Computed values

Calculations on the elementary step CH$_{3}$C(CH$_{3}$)CH$_{3}$* → CH$_{3}$C(CH$_{2}$)CH$_{3}$* + H* at the N/Ti-terminated (100) surface of TiN with RPBE//rev-vdW-DF2 (remark: a much lower path may exist) yield an E$_{TS}$ − E$_{IS}$, with the adsorbed reactant as initial state of 1.15 eV.

Calculations on gaseous FeF2(CO) (name: carbonyldifluoroiron) with B2GP-PLYP-D3(BJ)//ωB97X-D3(BJ) (remark: not checked against measurements) yield a vertical ionization potential of 10.16 eV, an adiabatic IP of 9.92 eV, a vertical electron affinity (VEA) of 0.41 eV, an adiabatic electron affinity EA_ad of 1.28 eV and an anion vertical detachment energy of 2.21 eV.

With rev-vdW-DF2, we obtain for the band of the O-H stretch of OH bonded to Ge (one mode per cell) at the reacting site after the step O-H* + SiMe3(NMe2) → O-SiMe3* + HNMe2 on Ge(100)-(2×1) surface made up of H–Ge–Ge–OH dimers with all OH groups on one side of the row (in-plane cell area of 1.3 nm²) (remark: the product may have lower forms) a mean length of the bonds involved in the stretch of 0.975 Å.

Calculations on Zn and Si co-doped wurtzite GaN (16.7% and 16.7% of cation sites, respectively) ((0001) film, ε$_{xx}$ = ε$_{yy}$ = +2%, single SQS cell (Ga$_{32}$Zn$_{8}$Si$_{8}$N$_{48}$)) with r2SCAN+rVV10 yield an average AIM (Bader) charge of Ga of 1.66 e, an average AIM (Bader) charge of Zn of 1.12 e, an average AIM (Bader) charge of Si of 3.13 e and an average AIM (Bader) charge of N of -1.82 e.

Calculations on O$_{2}$ as a molecular interstitial in a low-density model of amorphous InGaZnO$_{4}$ at 4.75 g/cm³ (at the edge of a void, where it stays an S = 1 O$_{2}$ molecule at net charge 0, neither O attached to a metal atom) with HISS (remark: a learned potential made the glass; not checked against measurements, and a related check on crystals missed; one site in one model) yield a (0/−2) thermodynamic transition level below the conduction band edge of 0.86 eV, a (0/−1) thermodynamic transition level below the conduction band edge of 1.35 eV and a (−1/−2) thermodynamic transition level below the conduction band edge of 0.38 eV.

With rev-vdW-DF2, we obtain for trimethylchlorosilane (TMCS) adsorbed on clean Pt(111) (non-dissociative adsorption, θ = 0.94 nm⁻²) (remark: the same calculation in r2SCAN+rVV10 missed its lab check; at best metastable, as a reacted form is lower in r2SCAN+rVV10) an adsorption energy, negative when adsorption is favourable of -0.63 eV.

Calculations on the reaction Rh(acac)(cod)(g) + 23/4 HCHO(g) → Rh(s) + 27/4 CH2CO(g) + CO(g) + 17/4 CH4(g) (acac: acetylacetonate, cod: 1,5-cyclooctadiene) with CCSD(T) with measured sublimation enthalpies yield a Δ$_{r}$H(298 K) of 1.73 eV.

With r2SCAN+rVV10, we obtain for the reaction N-H* + HfI4 → N-HfI3* + HI on amorphous Si3N4 with 4.3 NH2 and 4.3 NH per nm² (1.16 nm² cell) (remark: this method missed its lab check on barriers; includes a surface proton's move; its edge-sharing tetrahedra may be unusually reactive; one patch of a glass that a learned potential made; the slab has a lower form) an activation energy E$_{a}$ referenced to the adsorbed state of 0.95 eV.

With rev-vdW-DF2, we obtain for cleavage of hydrogen from surface-bound H$_{2}$O, with OH and H both staying adsorbed, on C54-TiSi$_{2}$(111) terminated by silicon (remark: this method missed its lab check) an E$_{TS}$ − E$_{IS}$, with the adsorbed reactant as initial state of 0.54 eV and an apparent activation barrier, referenced to the gas-phase reactant of 0.21 eV.

Calculations on Ru_Co substitution at the Σ11 (113)[1$\bar{1}$0] STGB in CaF2-type CoSi$_{2}$ (solute concentration per unit boundary area: 2.13 nm⁻²) with r2SCAN meta-GGA yield a nearest-neighbour Ru–Si spacing (minimum) of 2.44 Å, a nearest-neighbour Ru–Co spacing (minimum) of 2.79 Å and an extra boundary-normal displacement of the grains compared with the clean boundary (positive = expansion) of 0.07 Å.

Calculations on the point defect Cr$_{Be}$ in wurtzite beryllium oxide (space group P6$_{3}$mc) with HSE06 hybrid DFT (remark: this charge state isn't settled) yield a distance between Cr and its nearest neighbor O in the +2 charge state of 1.74 Å, an off-centre displacement of the Cr atom at charge +2 of 0.20 Å, a distance between Cr and its nearest neighbor O in the +1 charge state of 1.83 Å, an off-centre displacement of the Cr atom at charge +1 of 0.26 Å, a distance between Cr and its nearest neighbor O in the 0 charge state of 1.94 Å and an off-centre displacement of the Cr atom at charge 0 of 0.17 Å.

With r2SCAN+rVV10//rev-vdW-DF2, we obtain for the elementary step CH$_{3}$CHCHC* → CH$_{3}$CCHC* + H* at the Ni/Si-terminated (111) surface of NiSi (remark: not checked against measurements) an energy of reaction with all species adsorbed separately of -0.54 eV.

Calculations on the (010) 180° DW in polar Pca21-phase Hf$_{0.5}$Zr$_{0.5}$O$_{2}$ (with the tetragonal pattern kept and the polar layers in register, cations ordered in planes that alternate along c, at +2% biaxial strain across the polar axis) with r2SCAN meta-GGA (remark: not checked against measurements) yield a domain wall energy density of 224.9 mJ/m², a barrier for the whole wall to move one step, with oxygen staying in its cation tetrahedron of 80.4 mJ/m² and a difference in polarization between the two sides of the wall, O staying in its cation tetrahedron of 86.3 μC/cm².

Calculations on a surface Mo atom (bonded to O and 10 Mo, and to 2 C of the adsorbate; 0.9 Å below the adsorbate-free surface's top heavy atom) beside intact adsorbed CoCp(CO)2 on Mo(110)-(2×1) with 0.5 ML of O in threefold hollow sites (coverage = 0.89/nm2) with r2SCAN on r2SCAN+rVV10 geometries yield a Bader atomic charge q(Mo) in the electronic ground state of 0.84 e and a Bader charge of Mo with the core hole (hole charge included) of 0.36 e.

With r2SCAN+rVV10, we obtain for Te-site SH substitutional in a freestanding trigonal-prismatic (2H) MoTe$_{2}$ monolayer (remark: not checked against measurements) a formation energy when neutral (from α-S, H2 gas and solid Te) of -0.19 eV.

With r2SCAN meta-GGA, we obtain for substitutional N on the O site in a W(110)/monoclinic HfO$_{2}$(010)/W(110) stack with 5.6 excess O atoms per nm² (interface 1, 1.7 Å from the electrode's outermost plane, site bonded to 2 Hf and 2 W, 9.4×10¹³ /cm²) (remark: one site in one model; only its sign was checked against measurements) a change in electron barrier height, ΔΦ$_{B}$,n (positive = higher EWF) of 0.10 eV.

Calculations on a C atom (in C6H17HfN2O2; bonded to 3 H and N; one of 2 alike) of the adsorbed product of the step O-Hf(NEtMe)3* + H2O2 → O-Hf(NEtMe)2(OOH)* + HNEtMe (earlier: Hf(NEtMe)4 binds at O-H and loses NEtMe as HNEtMe) on α-cristobalite SiO2(101) with 4.9 single silanols per nm² (coverage 0.61 per nm²) with PBEsol ΔSCF on r2SCAN+rVV10 geometries (remark: not checked against measurements; the product may have lower forms) yield a C 1s BE shift with respect to C attached to 3 H and one N in gas-phase tetrakis(ethylmethylamino)hafnium of -0.11 eV.

With r2SCAN+rVV10, we obtain for GaMe3 adsorbed on Si(111), with one Cl on each top Si atom (non-dissociative adsorption, θ = 0.87 nm⁻²) a shortest non-bonded adsorbate Ga to surface Cl distance of 3.64 Å.

Calculations on S diffusing interstitially in diamond (carbon) (path: the lowest for long-range travel, charge 0) with HSE06 hybrid DFT (remark: the same calculation in r2SCAN missed its lab check) yield a minimum eigenvalue of ΔP$_{ij}$ = P$_{ij}$(saddle) − ⟨P$_{ij}$(ground state)⟩, averaged over orientations, P being the elastic dipole tensor (positive for expansion) of -22.9 eV, an intermediate principal value of the saddle-point elastic dipole tensor relative to the orientation-averaged ground state (positive = expansive) of -11.8 eV and a max. principal value of the migration dipole tensor, transition state minus orientational average of the ground state (> 0 for expansion) of 46.5 eV.

With optB86b-vdW, we obtain for a bilayer of WSSe (Se-W-S from the bottom) on WSSe (S-W-Se from the bottom) sliding from AbA BcB to AbA CaC stacking (registry given bottom first, anions in caps) (remark: not checked against measurements; sensitive to the choice of valence shells) an E$_{DW}$ (shear wall, FK model) of 0.913 eV/nm, a γ$_{DW}$ (tensile, Frenkel-Kontorova) of 1.437 eV/nm and a Frenkel–Kontorova width of a tensile-type domain wall of 6.99 nm.

Calculations on an F atom (bonded to W; accepting an H bond from O; one of 5 alike) of intact adsorbed WF6 on hydroxylated α-Al2O3(0001), with 15.3 bridging OH per nm² (coverage 0.73 per nm²) with HSE06 ΔSCF on r2SCAN+rVV10 geometries (remark: not checked against measurements; a bond of the surface opens; less sure, as electrons probably drifted into a level that the hole pulls down) yield an E$_{B}$(F 1s) − E$_{B}$(F 1s, F bonded to W in WF$_{6}$ gas) of -4.08 eV.

With r2SCAN + spin-orbit coupling, we obtain for hcp ruthenium (space group P6$_{3}$/mmc) (remark: not checked against measurements) a ρ₀λ product along a (constant mean free path approximation) of 5.18 ×10⁻¹⁶ Ω m², a (ρ₀λ)_c, constant mean free path of 3.85 ×10⁻¹⁶ Ω m² and a product of bulk resistivity and electron mean free path, averaged over current directions, with constant mean free path of 4.64 ×10⁻¹⁶ Ω m².

Calculations on the N$_{O}$–V$_{O}$ center in m-hafnium oxide (charge -1, on the O site with 4 Hf at 2.14 to 2.25 Å, atom: Hf with 5 O at 2.06 to 2.23 Å and 1 N at 2.14 Å, 2.1 Å from the defect) with HSE06 ΔSCF on r2SCAN geometries (remark: such values missed their lab check, which had only other elements; the frozen core may make Hf's shifts 10 to 20% too large) yield a Hf 4f binding energy shift with respect to the pristine bulk of -1.18 eV.

With PBE0-D3(BJ)//ωB97X-D3(BJ), we obtain for the gas-phase ion-pair formation e⁻ + MoPhF5 → MoF5⁻ + Ph⁺ + e⁻ (remark: not checked against measurements) a thermochemical threshold at 0 K of 6.48 eV.